[PBE+D3(BJ)] AuAlTeSe (No. 25), 6 GPa (remark: doubtful): distance from tellurium to the closest atom in its first coordination shell = 2.704 angstrom